Crystal  Symmetry  Theory  Density of states N(E) averaged over approximately E_F ± 0.4 eV [states/eV per atom]
La₃NiCu₃  P-1, #2  r2SCAN+SOC  0.719